Computed values

Sr substituting for Ca in Ca2PdAl3 (P63/mmc) (1 in 12) was studied in r2SCAN+rVV10, where its density of states within about 0.4 eV of the Fermi level equals 0.384 states/eV per atom.